Simulation summary

marcasite ruthenium diphosphide, neutral phosphorus self-interstitial (P<sub>i</sub>), in the ruthenium-rich limit, using a cell of 24 atoms
functional: GGA-PBEsol
remark: doubtful: it includes the strain energy of another functional's geometry
defect formation energy: 5.42 eV